First-principles data

mBEEF run on AlCo4Ti5 in #123, -3% biaxial strain parallel to (110) (remark: doubtful) finished: average DOS within approximately ±0.2 eV of the Fermi level = 0.613 states/eV per atom
MS2 run on MnAgSi in #129 finished: average DOS within approximately ±0.2 eV of the Fermi level = 0.349 states/eV per atom, spin polarisation near the Fermi level = -44.33 %, largest on-site spin moment = 2.350 Bohr magnetons
AM05 run on Co2Ta2Hf3 in #12, pressurized to 4 GPa finished: average DOS within approximately ±0.2 eV of the Fermi level = 0.802 states/eV per atom
DFT (PBEsol) run on SnCuNi2 in #216 finished: average DOS within approximately ±0.2 eV of the Fermi level = 0.547 states/eV per atom, mean Fermi velocity ⟨vF⟩ = 6.237 10⁵ m/s
BEEF-vdW run on MnNi5Ga4 in P4/mmm finished: average DOS within approximately ±0.2 eV of the Fermi level = 0.539 states/eV per atom, spin polarisation near the Fermi level = -10.19 %, largest on-site spin moment = 3.579 Bohr magnetons
DFT-LDA run on AgCu5P in #123 finished: average DOS within approximately ±0.2 eV of the Fermi level = 0.322 states/eV per atom
OFR2 run on PdCo4Ni in #156 finished: average DOS within approximately ±0.2 eV of the Fermi level = 0.820 states/eV per atom, spin polarisation near the Fermi level = -61.18 %, largest on-site spin moment = 1.787 Bohr magnetons
DFT (PBEsol) run on CoRuMoNb in #216 (remark: doubtful) finished: average DOS within approximately ±0.2 eV of the Fermi level = 1.575 states/eV per atom, element-resolved orbital moment for the most magnetic element = 0.042 Bohr magnetons